First-principles data

With r²SCAN with HSE06 band edges, we obtain for a zinc monovacancy (VZn) in ZnMg2N2 (space group I4/mmm, #139) (chemical potentials set by the host's decomposition products) (remark: further charges may be stable) a formation energy (charge -2, Fermi level at VBM) of 5.42 eV. With r²SCAN, we obtain for the Ir2CaO6 (10-11) surface (space group P-31m, #162) (outermost layer O, subsurface O and Ir) an E_surf of 1.1 J/m². With r²SCAN+rVV10 with HSE06 band edges, we obtain for interstitial H in Cu6NbVTe8 (space group P-42m) a charge-state transition level (+/0) referenced to the VBM of 0.49 eV, a charge-state transition level (+/0) under the CBM of 0.86 eV, a charge-state transition level (0/-) referenced to the VBM of 0.78 eV and a charge-state transition level (0/-) under the CBM of 0.57 eV. Calculations on a configurationally random alloy of HgTeS (S fraction 0.257) (space group F-43m, #216) with r²SCAN+rVV10 yield a mixing energy of 14.6 meV atom⁻¹, a mixing enthalpy interaction parameter of 0.153 eV per shared site, a density of 7.86 g/cm³ and an excess volume relative to Vegard's law of -0.4 %. With r²SCAN, we obtain for Mg on Ga's site next to Zn on Ga's site in beta-Ga2O3 (space group C2/m) a charge-state transition level (0/-) referenced to the VBM of 0.34 eV and a charge-state transition level (-/2-) referenced to the VBM of 0.91 eV. With r²SCAN with HSE06 band edges, we obtain for a lithium-on-silicon antisite defect (LiSi) in wurtz-stannite CdLi2SiS4 an unpaired electron count at charge +3 of 0.00, an unpaired electron count at charge +2 of 1, an unpaired electron count at charge +1 of 0.00, an unpaired electron count at charge -1 of 0.00, an unpaired electron count at charge -2 of 1 and an unpaired electron count at charge -3 of 0.00. Calculations on the InZrSc (0001) surface (space group P63/mmc, #194) (outermost layer Zr, subsurface ScIn) with r²SCAN yield a WF of 2.9 eV. Calculations on strontium diazenide (space group I4/mmm, #139) with r²SCAN yield a ΔEf of -0.7 eV/atom. Calculations on Ta at infinite dilution in Cu2Y (space group Imma, #74) with r²SCAN (remark: it replaces Y; with a chemical potential of -0.45 eV for the replaced atom) yield a heat of solution ΔH_sol from the pure element of 1.62 eV. Calculations on substitutional nitrogen on the antimony site (NSb) in KSb (space group P21/c, #14) (4e Wyckoff site, (x, y, z) = (0.32, 0.6, 0.29)) with r²SCAN+rVV10 with HSE06 band edges yield a charge-state transition level (+/0) referenced to the VBM of 0.20 eV, a charge-state transition level (+/0) under the CBM of 1.03 eV, a charge-state transition level (0/-) referenced to the VBM of 1.16 eV and a charge-state transition level (0/-) under the CBM of 0.07 eV. With HSE, we obtain for the cubic perovskite cesium strontium fluoride (210) surface (outermost layer a half-occupied layer of CsF, subsurface SrF2, from the bulk band edges) an E_vac − E_CBM of -0.5 eV. Calculations on the Al8Ni4Y (110) surface (space group I4/mmm, #139) (outermost layer a half-occupied layer of YNi2, subsurface 2 Al) with r²SCAN yield an outward relaxation of surface Y atoms relative to the slab center of 0.00 Å and an outward relaxation of surface Ni atoms relative to the slab center of -0.31 Å. Calculations on a boron monovacancy (VB) in Pb6B10O21 (space group P-1, #2) with HSE (remark: further charges may be stable) yield a charge-state transition level (+/0) referenced to the VBM of 1.38 eV, a charge-state transition level (+/0) under the CBM of 2.98 eV, a charge-state transition level (0/-) referenced to the VBM of 1.60 eV, a charge-state transition level (0/-) under the CBM of 2.76 eV, a charge-state transition level (-/3-) referenced to the VBM of 1.71 eV and a charge-state transition level (-/3-) under the CBM of 2.65 eV. With HSE, we obtain for a vacancy of O next to a vacancy of O in wurtzite ZnO (space group P63mc) (remark: v_O–v_O(+4) may not be converged) a net magnetic moment of the defect with charge +4 of 0 μ_B. Calculations on the Sn2Al2Sr3 (011) surface (space group Immm, #71) (outermost layer a half-occupied layer of Sr, subsurface Sr and Sn) with r²SCAN yield an E_surf of 0.8 J/m². Measurements on Mo3Zn2O8 (P63mc) find an electron affinity of 4.4 eV (polycrystalline film, from UPS valence band edge and optical gap). Calculations on the Mo3Zn2O8 (10-10) surface (space group P63mc, #186) (outermost layer 2 O, subsurface Zn2O2, from the bulk band edges) with HSE yield an E_vac − E_CBM of 4.1 eV. Calculations on a neutral Ir vacancy in Ba2IrO4 (space group I4/mmm) (Ir-rich) with r²SCAN yield a formation energy of 1.0 eV. Calculations on a zinc-on-aluminum antisite defect (ZnAl) in zinc aluminate spinel (space group Fd-3m, #227) (under the most favorable growth conditions for the defect) with r²SCAN with HSE06 band edges (remark: further charges may be stable) yield a formation energy (charge 0, Fermi level at VBM) of 1.47 eV and a formation energy (charge -1, Fermi level at VBM) of 3.34 eV. Calculations on the Ga4NiLu (112) surface (space group Cmcm, #63) (outermost layer Ga, subsurface Ni) with r²SCAN yield a direction-averaged surface stress (tensile positive) of 1.7 N/m. With HSE, we obtain for the Ga4InAgTe8 (001) surface (space group C2, #5) (outermost layer a half-occupied layer of Te, subsurface Ga, Te and Te, from the bulk band edges) an ionization energy of 5.1 eV. With r²SCAN+rVV10, we obtain for VTiSe4 (space group C2/m, #12) an exfoliation energy of 22.3 meV/Å^2, an exfoliation energy E_exf of 78 meV atom⁻¹, a monolayer density of states at the Fermi level of 0.22 per eV per atom, a monolayer work function of 5.62 eV and a single-layer total magnetization of 1.22 μB per formula unit. With r²SCAN+rVV10 with HSE06 band edges, we obtain for a gallium-on-tellurium antisite defect (GaTe) in gallium(III) telluride (space group Cc, #9) (4a site (0.13, 0.42, 0.36), most favorable growth conditions for the defect) (remark: further charges may be stable) a formation energy (EF = Eg/2) of 2.18 eV. With r²SCAN with HSE06 band edges, we obtain for F on O's site in Bi2Pt2O7 (space group Fd-3m) (site 8a at 0.12 0.12 0.12, in equilibrium with the phases into which the crystal would decompose) (remark: further charges may be stable) a formation energy (charge +1, Fermi level at VBM) of 0.03 eV. Calculations on the (110) surface of SmRh3B (space group Pm-3m) (ending in half a plane of Rh over SmRhB) with r²SCAN yield an E_surf of 2.1 J/m². With HSE, we obtain for Ge on Si's site next to Mg on Si's site in beta-Si3N4 (space group P63/m) (remark: Ge_Si–Mg_Si(-4) has rearranged away from the named sites; some electrons of Ge_Si–Mg_Si(-4) may be the host's own; Ge_Si–Mg_Si(-4) may not be converged) a net magnetic moment of the defect with charge -4 of 0 μ_B. With r²SCAN, we obtain for Zr migration by the interstitial mechanism in InGaAs2 (ordered zinc-blende, charge +2) a migration energy barrier Em within the (0 0 1) plane of 1.07 eV. Calculations on substitutional fluorine on the sulfur site (FS) in Sb8Se3S9 (space group P-1, #2) (2i Wyckoff site with reduced coordinates (0.06, 0.06, 0.38)) with r²SCAN+rVV10 with HSE06 band edges (remark: further charges may be stable) yield a zero-phonon transition energy for hole capture by the q = -1 defect of 1.12 eV, a Franck–Condon shift for hole capture at charge -1 of 0.79 eV, a mean energy of the phonons coupled to hole capture by a centre of charge -1 of 11 meV, a lower-bound Huang-Rhys factor for capture of a hole by the defect with charge -1 of 69.3 and a classical barrier for nonradiative hole capture in charge state -1 of 0.03 eV. Calculations on a neutral tin monovacancy (VSn) in SnTiO4 (space group Cm, #8) (2a site (0.68, 0, 0.15), Sn-rich conditions) with r²SCAN yield a formation energy of 9.6 eV. With HSE06 on a learned potential's paths, we obtain for Mg migration by the interstitial mechanism in MgGeAs2 (space group I-42d) (charge: 2, path: the easiest) a migration energy ΔEm of 0.48 eV. Calculations on substitutional magnesium on the thulium site (MgTm) in thulium titanate (space group Fd-3m, #227) (under the most favorable growth conditions for the defect) with r²SCAN with HSE06 band edges yield a formation energy (charge +2, Fermi level at VBM) of 0.88 eV and a formation energy (charge -1, Fermi level at VBM) of 2.54 eV. With r²SCAN with HSE06 band edges, we obtain for S on In's site in LaInS3 (space group Pnma) (remark: further charges may be stable) a zero-phonon transition energy for electron capture by the q = +2 defect of 1.62 eV, a relaxation energy E_rel (electron capture, initial charge +2) of 0.27 eV, an average phonon energy ⟨ħω⟩ for electron trapping at a defect of charge +2 of 27 meV, a classical barrier height Eb for radiationless electron capture at defect charge +2 of 1.66 eV, a PL peak position for radiative electron capture by the +2 charge state of 1.34 eV and a 300 K emission peak width (FWHM) for capture of a CBM electron by the +2 charge state of 0.29 eV. Calculations on substitutional nitrogen on the oxygen site (NO) in AlYTeO6 (space group P-31c, #163) with r²SCAN with HSE06 band edges (remark: further charges may be stable) yield an emission bandwidth at room temperature for hole capture by a center of charge -1 of 0.70 eV.